Computed values

| formula | space group | case | functional | remark | result |
|---|---|---|---|---|---|
| reaction HfCp2N* → HfCpN* + (Cp)* on Hf/N-terminated HfN(100) | - | - | r2SCAN+rVV10//rev-vdW-DF2 | the same calculation in rev-vdW-DF2 missed its lab check; an adsorbate's ring lies on the surface, and has nearly left its metal | activation barrier from the adsorbed reactant 0.33 eV |
| hydroxylated m-HfO2(-111) with 2.3 terminal OH, 2.3 bridging OH and 2.3 H2O per nm² | - | O atom (in C5HF6O2; bonded to C, and to Hf of the surface) of reacted hexafluoroacetylacetone (enol) (split into C5HF6O2 (on Hf) and H (on O)), at a coverage of 0.76/nm² | r2SCAN on r2SCAN+rVV10 geometries | other products may be lower | Bader charge of O (ground state) -1.24 e; Bader charge of O (with the core hole, counting its charge) -0.74 e; adsorbate's gain of Bader electrons with the core hole (which overstates the charge transfer) 0.13 |
| clean Ge(100)-p(2×2) with buckled dimers | - | O atom (bonded to C and Si, and to Ge of the surface) of intact adsorbed Si(OEt)4, at a coverage of 0.78/nm² | HSE06 ΔSCF on r2SCAN+rVV10 geometries | its lab check passed, but had no case like this | core-level O 1s binding energy (from the vacuum level of the adsorbate-free surface, calibrated to one measured line) 537.90 eV |
| GaN | P63mc | recoiling Ga atom, wurtzite structure, bonded to 4 N, 192-atom cell at 0 K, kicked about 3° off [11-20], 33° from pointing at a bonded neighbour, on a line that passes 0.2 Å from the Ga atom 3.2 Å ahead, one trajectory after a recoil of 74 eV | r2SCAN molecular dynamics | the pseudopotentials are a few % off in the closest collision | distance of the struck atom from its site (at 57.84 fs) 2.61 Å; distance of the struck atom from its site (at 85.84 fs) 2.63 Å; distance of the struck atom from its site (at 129.03 fs) 2.31 Å; distance of the struck atom from its site (at 193.81 fs) 1.73 Å; distance of the struck atom from its site (at 290.8 fs) 1.22 Å; distance of the struck atom from its site (at 434.26 fs) 0.41 Å |